Computed values

[DFT-r2SCAN] F at an interstitial site in amorphous In-Ga-Zn oxide (In:Ga:Zn = 2:1:1 at. ratio), fluoride site at q = -1, bond lengths F–Ga 1.99 Å and F–In 2.19 Å, EF at the CBM, referenced to ½F2 (remark: a learned potential made the glass; not checked against measurements; one site in one model): defect formation energy E^f[X^q] for q = -1 = -2.99 eV
[DFT (LDA)] Hf0.5Zr0.5O2:Sr (3.12 cat%) in the monoclinic P21/c phase with compensating V_O on 1.56% of sites, in-plane lattice fixed to the polar phase's (111) plane at +3% biaxial strain, most stable orientation of this phase, one Zr16Hf15SrO63 special quasirandom structure (remark: not checked against measurements): average low-frequency dielectric constant at constant strain = 19.7, static κ normal to the film at fixed strain, with the long axis about 55° and the 2-fold axis about 55° off the film normal and the normal in the obtuse angle = 20.1, tr(ε∞)/3 = 5.22, minimum principal value of the static relative permittivity tensor at fixed strain = 16.3, intermediate principal static dielectric constant at constant strain = 20.8, largest principal static dielectric constant at fixed strain = 22.0
[ωB97M-V//ωB97X-D3(BJ)] the gas-phase dissociation Fe(OH)2⁻ → Fe(OH)⁻ + OH (remark: not checked against measurements): dissociation energy (T = 0 K) = 4.43 eV
[DFT-r2SCAN] cubic indium monophosphide (F-43m), H_i-Be_In complex, charge 0, C3v symmetry, local vibrational mode: the highest of 7 found about its light atoms, mainly a stretch of P-H (remark: further local modes may be missing): ν_anh(0→1) of the uncoupled mode = 2222 cm-1, first overtone ν02 (anharmonic) = 4343 cm-1, anharmonically corrected fundamental band position after H-to-D exchange = 1617 cm-1, anharmonic H/D frequency ratio = 1.374, relative anharmonic correction to the harmonic frequency = -4.6 %
[B3LYP-D4/C-PCM] transition state in the aqueous cleavage of the Ga-N bond of [Ga(OH)3-NH2]⁻ (a cluster model of GaN in an alkali) by OH⁻, 3 further explicit waters, etchant at 1 mol/L, hydrolysis; at this point: Ga-N breaks (remark: continuum solvation is poor at so high a charge): Ga–N distance to the leaving group = 2.646 Å, imaginary-mode frequency νi (magnitude) = 91 cm-1
[r2SCAN + T-matrix] beta-trisilicon tetranitride, As_Si, q = -1, As displaced from the lattice site on relaxation, similar to a vacancy–interstitial complex (remark: not checked against measurements; the defect's scattering is probably a little low; a weak resonance can come from the cell's size; this method makes the pure crystal's conductivity far too high): ν_res for phonon scattering = 4.4 THz
[binary-encounter-Bethe (BEB) theory on Hartree-Fock orbitals with an ωB97M-V threshold] gaseous Ru(CO)4(N2), name: tetracarbonyl(dinitrogen)ruthenium (remark: not checked against measurements; Hartree-Fock's electronic state may differ from DFT's): 10 eV total electron ionisation (EI) cross-section = 0.546 Å², 12 eV total electron ionisation (EI) cross-section = 1.17 Å², 15 eV total electron ionisation (EI) cross-section = 2.27 Å², 20 eV total electron ionisation (EI) cross-section = 4.48 Å², 30 eV total electron ionisation (EI) cross-section = 9.90 Å², 50 eV total electron ionisation (EI) cross-section = 15.2 Å²
[ωB97X-D3(BJ)] intermediate complex in the gas-phase oxidative addition reaction of RhCl(CO)2 with H2 yielding RhH2Cl(CO)2, S = 0, new bonds formed and old bonds not yet broken: ΔS with respect to the free reactants at 298 K and 1 bar = -111.0 J/(mol K), Hirshfeld fragment charge (first reactant) = -0.10 e
[r2SCAN+rVV10] Ga(CH3)3 on the clean Pt (111) face, coverage 0.94 per nm², reacted: split into GaCH3 (on Pt) and 2 × CH3 (on Pt), 2 Ga-C bonds opened: ΔEc,nl on adsorption (nonlocal dispersion term) = -0.59 eV
[harmonic transition-state theory on RPBE//rev-vdW-DF2] Ni(tmeda)Cl2* + AlI2* → Ni(tmeda)Cl* + AlClI2* on the Al/Ni-terminated NiAl(110) surface, tmeda: tetramethylethylenediamine (remark: further bonds break past the saddle): log10 of the site-normalized forward rate constant in s⁻¹ at unit coverages, 200 °C = 10.5, log10 of the site-normalized forward rate constant in s⁻¹ at unit coverages, 300 °C = 10.9, log10 of the site-normalized forward rate constant in s⁻¹ at unit coverages, 400 °C = 11.2
[rev-vdW-DF2] solid Nb(NEt2)5, molecular solid, space group P1, 3 formula units in the primitive cell: mean Nb-N bond length = 2.047 Å, shortest intermolecular hydrogen–hydrogen contact distance = 2.07 Å, shortest intermolecular carbon–hydrogen contact distance = 2.74 Å, shortest intermolecular carbon–carbon contact distance = 3.56 Å
[ωB97M-V/SMD//B3LYP-D4] neutral aqueous hydrolysis of Si(OH)3–NHSi(CH3)3 (a cluster mimicking SiCN) at the Si–N bond, associative mechanism, in pure water, 3 extra water molecules treated explicitly (remark: this method missed its lab check; ωB97M-V's Si-N barriers are far below those from measured etch rates): gas-phase electronic contribution to ΔG‡ at 25 °C = 12.9 kJ/mol, implicit solvation contribution to the free energy barrier at 25 °C = 8.0 kJ/mol, vibrational zero-point term in the activation Gibbs energy at T = 25 °C = 10.4 kJ/mol, ΔH_therm contribution to ΔG‡(25 °C) = -5.4 kJ/mol, ΔG‡ − ΔH‡ at 25 °C (entropic term, −TΔS‡) = 56.3 kJ/mol
[PBE0-D3(BJ)//ωB97X-D3(BJ)] gas-phase ion-pair formation e⁻ + MoO2Cl(NMe2) → MoOCl(NMe2)⁺ + O⁻ + e⁻ (remark: not checked against measurements): 0 K thermochemical threshold energy = 12.36 eV
[HSE06 on r2SCAN geometries (VASP)] elemental silicon (Fd-3m), interstitial argon at an intrinsic stacking fault on the (111) plane, 0 charge state, referenced to its preferred site in the bulk (remark: not checked against measurements): E_seg (1.6 Å from the fault midplane, coordinated by 6 Si) = -1.677 eV
[DFT-r2SCAN] V_O filled by one H in amorphous In-Zn-O, In:Zn = 2:1, 0 charge state, H–In bond lengths 1.90 Å and 2.00 Å, shortest H···O distance 2.80 Å (remark: a learned potential made the glass): Bader atomic charge of H = -0.42 e
[DFT-HSE06] hafnium(IV) silicate (I41/amd), P_Hf, Δμi = 0 for all elements, relative to the elemental phases (remark: a hybrid suits this metal reservoir poorly; not checked against measurements): formation energy (EF = Eg/2) = 9.91 eV, energetically most favorable charge state, Fermi level halfway between VBM and CBM = -1 e, energy of formation for net charge +1 with the electron chemical potential at the VBM = 7.91 eV, energy of formation for net charge -1 with the electron chemical potential at the VBM = 13.52 eV, energy of formation for net charge -2 with the electron chemical potential at the VBM = 19.79 eV, energy of formation for net charge -3 with the electron chemical potential at the VBM = 26.19 eV
[RPBE-D3//r2SCAN+rVV10] HCHO on an amorphous SiO2 film surface with [OH] = 4.1 nm⁻², associative (non-dissociative) adsorption at 0.69 nm⁻² (remark: the same calculation in r2SCAN+rVV10 missed its lab check; one small patch, and a learned potential made the glass; the surface is metastable, as it has a lower form; at best metastable, as a reacted form is lower in r2SCAN+rVV10): binding energy to the surface (negative if bound) = -0.67 eV
[rev-vdW-DF2] Rh(C2H4)2Cp adsorbed on Rh(211) precovered with 15.7 H per nm², surface cell area 1.78 nm²: net charge of the adsorbed species by Bader analysis = 0.42 e, ΔWF on adsorption = -1.27 eV, highest harmonic vibrational frequency of the adsorbate = 3151 cm-1
[transition-state theory with Eckart tunneling on ωB97M-V//ωB97X-D3(BJ)] formation of TiBr3 and CH3Br from TiBr4 and CH3 via gas-phase abstraction (remark: not checked against measurements): log10 per-collision reaction probability (HPL, 100 °C) = -7.0, log10 per-collision reaction probability (HPL, 200 °C) = -6.1, log10 per-collision reaction probability (HPL, 300 °C) = -5.5, log10 per-collision reaction probability (HPL, 400 °C) = -5.1
[DD-r2SCAN] monoclinic HfO2 (P21/c), C on O's site, on the O site with 3 Hf neighbours at a mean 2.08 Å, net spin 0 μB at charge +2 and 1 μB at charge +1, in a metastable form at charge +2 (remark: one charge is never the lowest (negative U); the spin is unsure; a lower electronic state was found): ε(+/2+) − Ev = 3.08 eV, Ec − ε(+/2+) = 3.50 eV
[DFT-r2SCAN] C-type dysprosium sesquioxide, Mg_Dy, Wyckoff 8a site, 6-fold coordinated by O, mean neighbour distance 2.28 Å: dNN(Mg–O) at q = +1 = 2.03 Å, off-center displacement of Mg (charge state +1) = 0.34 Å, dNN(Mg–O) at q = 0 = 2.13 Å, off-center displacement of Mg (charge state 0) = 0.14 Å
[DFT-r2SCAN] interstitial C at the Σ3 (112)[1-10] symmetric tilt grain boundary in fluorite CoSi2, 0.96 solutes per nm² of boundary (remark: not checked against measurements): energy of segregation from the same kind of site in bulk CoSi2 to the most stable site (negative if bound) = -1.15 eV
[HSE06 on r2SCAN geometries] a-In-Zn-O (cation ratio In:Zn = 1:3), interstitial H (charge 0; as H on metal; nearest metals Zn at 1.7 Å, Zn at 1.8 Å, Zn at 2.5 Å, Zn at 2.8 Å and Zn at 2.8 Å) (remark: not checked against measurements; a learned potential made the glass; the structure isn't a minimum in HSE06; this form is never the stable one in HSE06): rms EPR linewidth ΔB_rms (whole pattern, In, Ga and H hyperfine structure) = 15.6 mT, overall ESR hyperfine broadening from In, Ga and H nuclei (standard deviation σ, single dominant nucleus excluded) = 3.6 mT, spin-density participation ratio normalised to a cell of about 150 atoms = 0.054
[PBEsol on r2SCAN+rVV10 geometries] unsupported 6-cation-layer Hf0.5Zr0.5O2 (100) slab cleaved from the centrosymmetric orthorhombic Pbcn phase, layered order with alternate Hf and Zr planes, 4.9 × 5.7 × 5.2 Å reference cell for indices, +3% biaxial lattice strain, no surface passivation (remark: not checked against measurements): surface energy per unit area (mean of both faces, relative to the equally strained crystal) = 1.59 J m⁻², E − E_bulk(monoclinic P21/c, unstrained) = 698.7 meV per cation, total energy of the uncleaved crystal at matching strain relative to that of undeformed monoclinic bulk (space group P21/c) = 177.7 meV per cation, unsigned vacuum potential jump ΔV_vac between opposite faces = 0.00 eV
[ωB97M-V/SMD//B3LYP-D4] HF2⁻-induced Si–C bond scission in SiF3–CH3 (low-k OSG cluster model) in aqueous solution, no further explicit waters, etchant at 1 mol/L, associative path (remark: this method missed its lab check; no saddle was found, so a constrained structure stands in for it; with so few waters the separated reactants lie too high, so the etchant seems too reactive): ΔE_elec of TS1 (Si-F formation) vs. separated reactants = -10.0 kJ/mol
[ωB97M-V/SMD//B3LYP-D4] first intermediate of Si–O bond scission in SiF3-OSi(OH)F2 (SiO2 cluster model) by aqueous HF2⁻, 3 further explicit waters, etchant at 1 mol/L, associative path; at this point: adduct: bond order (Wiberg) of the Si–O linkage to the departing fragment = 0.65, IAO atomic charge at the Si centre = 2.06 e, net atomic charge of the leaving O from IAO population analysis = -1.03 e
[PBEsol on HSE06 geometries] SiO2/4H-SiC(11-20), C vacancy (charge 0; 3.8 Å into the 4H-SiC from the interface; nearest its centre are Si at 1.8 Å, Si at 1.8 Å and Si at 1.8 Å) in a stack (remark: atoms' shifts narrowly missed their lab check; one small model of the interface): defect-induced C 1s core-level binding energy shift (initial-state approximation, single atom at 3.1 Å from the defect centre, lower-valued of 2 groups there) = -0.11 eV, mean initial-state C 1s core-electron binding energy shift (ΔCEBE) induced by the defect on 4 atoms lying 3.1 Å from its centre, the higher in value of 2 classes at that radius = -0.04 eV, defect-induced C 1s core-level binding energy shift (initial-state approximation, single atom at 3.2 Å from the defect centre, lower-valued of 2 groups there) = -0.19 eV, defect-induced initial-state C 1s binding-energy shift for one atom 3.2 Å from the defect center (higher-valued of 2 site types at that distance) = -0.10 eV, change in initial-state Si 2p binding energy caused by the defect at one atom 3.5 Å from its centre = 0.01 eV
[DFT-PBEsol] diffusion of the Mo self-interstitial along the (112)[1-10] symmetric tilt grain boundary in C11b MoSi2 (remark: not checked against measurements): segregation energy referenced to the identical defect in bulk MoSi2 (negative values favor segregation) = -6.21 eV
[scalar-relativistic PBE0] isolated neutral Sc–Kr atom pair, lowest-energy state found, with respect to the isolated atoms (remark: not checked against measurements): interaction energy ΔE_int at 3.25 Å = 0.136 eV, interaction energy ΔE_int at 3.5 Å = 0.074 eV
[DFT-r2SCAN] a-InGaZnO4 model prepared by cooling at 3 K/ps, O atom (neighbours Ga at 1.82 Å (which has 4 O), Ga at 1.87 Å (3 O), In at 2.08 Å (5 O); 2.58 Å from the defect) at an O vacancy holding one H (charge -1; as H on metal; the missing O was bonded to 1 In and 2 Ga; nearest metals Ga at 1.6 Å, In at 1.6 Å, Ga at 2.2 Å, In at 3.1 Å and Ga at 3.6 Å) (remark: not checked against measurements; a learned potential made the glass; metals trap two of the electrons, and in HSE06 such forms are almost never as stable as charge +1; without the cell's charged background, about 0.2 eV higher per unit of positive charge; with the core hole its sign may differ): initial-state O 1s binding energy relative to the average for oxygen in the defect-free film = -0.19 eV, O 1s binding energy shift without final-state effects, relative to the same atom in the absence of the defect = -0.38 eV
[DFT-HSE06] nitrogen-on-oxygen substitutional defect in amorphous indium-gallium-zinc oxide (In:Ga:Zn molar ratio of 1:1:2), O site coordinated by two Zn (1.98, 2.13 Å) and two In (2.11, 2.21 Å) in the pristine host, Fermi level at CBM, relative to ½N2 and ½O2 (remark: a learned potential made the glass; not checked against measurements, and a related check on crystals missed; one site in one model): defect formation energy E^f[X^q] for q = +1 = 5.42 eV, defect formation energy E^f[X^q] for q = -1 = 3.69 eV
[DFT-HSE06] rutile (titanium(IV) oxide), B_Ti (remark: not checked against measurements): highest stable charge state = 3 e, lowest stable charge state = -1 e